Computed values

DFT-r2SCAN run on ordered Ba0.75Sr0.25O (Cmmm) finished: isochoric specific heat at 298 K = 0.330 J/(g K)
r2SCAN+rVV10 run on Au(AsF6)2 (P-1) finished: isochoric specific heat at 298 K = 0.507 J/(g K)